Relaxed structures from a DFT study of Sc on Zr's site next to interstitial H in ZrO2 (P21/c)

They can include metastable forms, forms that only their symmetry keeps from distorting, and reference structures, such as a clean host or a free molecule. Many lattices were held, and may come from another functional. Learned potentials proposed many of the starting structures, and made any amorphous part.

A supercell with the defect (1 H, 96 O, 1 Sc and 47 Zr atoms, charge +1, net moment 1 μB), relaxed in HSE06:
145
Lattice="-4.2917 -10.4497 -5.2508 4.2917 -10.4497 5.2508 -11.1685 5.2249 5.2802" pbc="T T T"
Zr -3.387 -10.226 -3.72
O -4.957 -9.111 -2.738
O -4.505 -11.807 -2.497
O -4.489 -6.574 -2.504
O -2.638 -14.792 -1.828
O -7.784 -9.561 -1.815
O -2.63 -9.565 -1.817
O -2.621 -4.342 -1.813
Zr -6.066 -10.668 -1.52
Zr -6.061 -5.45 -1.512
Zr -3.798 -13.271 -1.087
Zr -8.975 -8.053 -1.087
Zr -3.82 -8.043 -1.092
O -2.1 -17.4 -0.793
O -7.271 -12.197 -0.814
O -2.098 -12.173 -0.789
O -2.074 -6.969 -0.809
O -12.422 -6.931 -0.769
O -7.278 -6.942 -0.788
O -0.228 -19.635 -0.116
O -5.359 -14.425 -0.107
O -0.234 -14.405 -0.118
O -10.544 -9.183 -0.102
O -5.369 -9.191 -0.11
O -0.231 -9.178 -0.127
O -10.539 -3.955 -0.111
O -0.236 -3.969 -0.119
O -5.425 -3.936 -0.108
O -4.945 -11.73 0.131
O -10.086 -6.494 0.138
O -4.958 -6.503 0.1
O -3.048 -13.947 0.812
O -8.21 -8.735 0.808
O -3.053 -8.684 0.833
O -13.357 -3.515 0.817
O -8.219 -3.492 0.815
O -3.04 -3.563 0.866
Zr -1.275 -7.71 1.049
Zr -1.333 -18.069 1.108
Zr -6.5 -12.847 1.106
Zr -1.332 -12.847 1.118
Zr -11.644 -7.611 1.121
Zr -6.498 -7.612 1.103
Zr -11.646 -2.392 1.116
Zr -6.504 -2.385 1.119
Zr -1.359 -2.386 1.112
H -2.182 -5.168 1.223
Zr 0.908 -15.455 1.53
Zr 0.926 -10.263 1.53
Zr -4.249 -10.228 1.539
Zr -9.403 -5.001 1.537
Sc -4.44 -5.01 1.498
Zr 0.928 -5 1.511
Zr -4.254 0.227 1.536
Zr -4.23 -15.449 1.56
Zr -9.405 -10.217 1.552
O -2.448 -5.977 1.709
O -2.53 -16.572 1.843
O -7.701 -11.365 1.838
O -2.53 -11.333 1.831
O -7.683 -6.106 1.84
O -7.695 -0.872 1.84
O -2.541 -0.887 1.838
O -12.85 -6.129 1.866
O -5.817 -14.32 2.51
O -0.657 -14.343 2.519
O -10.974 -9.108 2.53
O -5.813 -9.098 2.514
O -0.64 -9.141 2.496
O -10.969 -3.882 2.525
O -0.68 -3.913 2.513
O -5.823 1.368 2.508
O -5.831 -3.835 2.574
O -0.21 -6.611 2.743
O -5.364 -17.007 2.755
O -10.521 -11.797 2.772
O -5.358 -11.78 2.754
O -0.204 -11.817 2.765
O -10.513 -6.57 2.767
O -5.362 -6.552 2.756
O -10.497 -1.342 2.755
O -5.376 -1.299 2.768
O -8.629 -14.763 3.416
O -3.489 -14.779 3.437
O -8.637 -9.553 3.43
O 1.681 -9.581 3.428
O -3.476 -9.537 3.425
O -8.644 -4.332 3.441
O -3.434 -4.315 3.412
O -8.644 0.916 3.421
Zr -6.929 -15.892 3.738
Zr -6.927 -10.674 3.738
Zr -1.773 -10.679 3.735
Zr -12.081 -5.453 3.742
Zr -6.932 -5.44 3.743
Zr -12.065 -0.228 3.732
Zr -6.953 -0.193 3.736
Zr -12.077 -10.672 3.762
Zr -1.626 -5.471 3.785
Zr -4.688 -8.046 4.141
Zr -9.834 -13.283 4.177
Zr -4.683 -13.275 4.164
Zr 0.466 -13.309 4.188
Zr -9.834 -8.059 4.176
Zr 0.504 -8.095 4.158
Zr -9.817 -2.829 4.158
Zr -4.769 -2.742 4.199
Zr -9.842 2.399 4.176
O -2.967 -6.859 4.397
O -8.124 -12.165 4.475
O -2.975 -12.157 4.47
O 2.176 -12.184 4.481
O -8.126 -6.939 4.479
O -8.114 -1.715 4.477
O -6.24 -9.174 5.134
O -1.093 -9.175 5.126
O -6.267 -3.95 5.169
O -10.942 -11.718 5.403
O -5.794 -11.712 5.381
O -0.637 -11.72 5.396
O -10.941 -6.494 5.402
O -5.79 -6.489 5.385
O -0.611 -6.506 5.382
O -10.925 -1.275 5.394
O -5.792 -1.277 5.395
O -10.947 3.95 5.405
O -3.905 -8.707 6.028
O -3.905 -3.548 5.995
O -9.066 -8.737 6.066
O 1.243 -8.737 6.051
O -9.08 -3.511 6.076
O -9.064 1.711 6.063
Zr -7.355 -7.622 6.366
Zr -2.202 -7.61 6.36
Zr -7.375 -2.404 6.393
Zr -5.109 -10.216 6.773
Zr -5.118 -5.009 6.795
O -8.546 -11.344 7.101
O -8.544 -6.137 7.123
O -3.4 -6.125 7.088
O -8.555 -0.897 7.111
O -6.678 -9.108 7.768
O -6.683 -3.889 7.789
O -6.215 -6.57 8.023
Zr -7.778 -5.462 9.02
